Simulation summary

r2SCAN linear response, mean field gives Mn2Se5ThTl2 (No. 12) (transition: Néel) a molecular-field Néel point from a linear-response calculation of 285 K.
PBE linear response, mean field gives Heusler MnRu2Si (No. 225) (transition: Néel) a molecular-field Néel point from a linear-response calculation of 415 K.